Compound & Symmetry & Functional & Result \\
\hline
CsUI$_{6}$ & #148 & r2SCAN+U & band centre from the valence band top (filled shells, I 5p) -1.21 eV \\
Bi4Cu4S9 & Pnma & r2SCAN & band centre from the valence band top (filled shells, S 3p) -3.58 eV \\
In5As3S3 & Pmm2 & r2SCAN+rVV10 & band centre from the valence band top (filled shells, As 4p) -2.58 eV; electrons per atom (filled shells, S 3p) 4.6; band centre from the valence band top (filled shells, S 3p) -2.55 eV \\
BaCuPuS$_{3}$ & #63 & r2SCAN & band centre from the valence band top (filled shells, Pu 5f) -0.89 eV; electrons per atom (filled shells, S 3p) 4.9; band centre from the valence band top (filled shells, S 3p) -3.63 eV \\
Ba$_{4}$SnAs$_{4}$ & #137 & r2SCAN+rVV10 & band centre from the valence band top (filled shells, As 4s) -9.50 eV; electrons per atom (filled shells, As 4p) 4.6; band centre from the valence band top (filled shells, As 4p) -1.26 eV \\
RbTlTeSe4 & Cm & r2SCAN+rVV10 & band centre from the valence band top (filled shells, Te 5s) -10.76 eV; electrons per atom (filled shells, Te 5p) 3.7; band centre from the valence band top (filled shells, Te 5p) -2.88 eV; electrons per atom (filled shells, Se 4p) 4.4; band centre from the valence band top (filled shells, Se 4p) -2.62 eV \\
In$_{2}$Te$_{3}$ (indium sesquitelluride) & #44 & r2SCAN+rVV10 & band centre from the valence band top (filled shells, Te 5p) -2.70 eV \\
Ba$_{3}$InP$_{3}$ & #62 & r2SCAN+rVV10 & band centre from the valence band top (filled shells, P 3p) -1.26 eV \\
Ag$_{2}$InAsS$_{4}$ & #1 & r2SCAN & band centre from the valence band top (filled shells, As 4s) -10.81 eV; electrons per atom (filled shells, As 4p) 2.7; electrons per atom (filled shells, S 3p) 4.7; band centre from the valence band top (filled shells, S 3p) -3.41 eV \\
PdIn10S10 & Pbam & r2SCAN+rVV10 & band centre from the valence band top (filled shells, S 3p) -2.66 eV \\
RbHg2UCl6 & P-3m1 & r2SCAN+rVV10 & band centre from the valence band top (filled shells, U 5f) -1.28 eV; electrons per atom (filled shells, Cl 3p) 5.3; band centre from the valence band top (filled shells, Cl 3p) -2.29 eV \\
La$_{2}$PH$_{3}$ & #164 & r2SCAN & band centre from the valence band top (filled shells, H 1s) -2.87 eV \\
Sr2HgUS5 & Cmc21 & r2SCAN+rVV10 & band centre from the valence band top (filled shells, S 3p) -3.07 eV \\
Na$_{2}$AgBiBr$_{6}$ & #146 & r2SCAN+rVV10 & band centre from the valence band top (filled shells, Br 4p) -2.09 eV \\
YZn$_{3}$As$_{3}$ & #194 & r2SCAN & band centre from the valence band top (filled shells, As 4p) -3.12 eV \\
Cs$_{2}$KGdBr$_{6}$ & #225 & r2SCAN+rVV10 & band centre from the valence band top (filled shells, Gd 4f) -3.33 eV; electrons per atom (filled shells, Br 4p) 5.6; band centre from the valence band top (filled shells, Br 4p) -0.93 eV \\